{"compound": "Ba-doped antipolar orthorhombic Pbca ZrO2 with 6.25% Ba on the cation sites and 3.12% charge-compensating O vacancies on the O sites", "system": "clamped to the polar phase's (111) plane at +2% biaxial strain, in its own lowest orientation, one quasi-random Zr30Ba2O62 cell", "method": "HSE06 on r²SCAN+rVV10 geometries", "remark": "not checked against measurements; the polar phase is strongly distorted", "ΔE vs. polar Pca21 film [meV per formula unit]": 2.2}
{"compound": "polar orthorhombic (Pca21) HfO2 with Nd on 6.25% of the cation sites and compensating vacancies on 1.56% of the O sites", "system": "clamped to the polar phase's (111) plane at +2% biaxial strain, in its own lowest orientation, one quasi-random Hf30Nd2O63 cell", "method": "r²SCAN+rVV10", "remark": "not checked against measurements", "ΔE vs. polar Pca21 film [meV per formula unit]": 0.0}
{"compound": "Gd-doped m-HfO2 (P21/c), 6.25 cat% Gd, with 1.56% compensating O vacancies", "system": "clamped to the polar phase's (001) plane at -2% biaxial strain, in its own lowest orientation, one quasi-random Hf30Gd2O63 cell", "method": "HSE06 on r²SCAN+rVV10 geometries", "remark": "not checked against measurements", "ΔE vs. polar Pca21 film [meV per formula unit]": -35.4}
{"compound": "polar orthorhombic (Pca21) Hf0.5Zr0.5O2 with Lu on 6.25% of the cation sites and compensating vacancies on 1.56% of the O sites", "system": "clamped to the polar phase's (001) plane at -2% biaxial strain, in its own lowest orientation, one quasi-random Hf15Zr15Lu2O63 cell", "method": "r²SCAN+rVV10", "remark": "not checked against measurements", "ΔE vs. polar Pca21 film [meV per formula unit]": -25.2}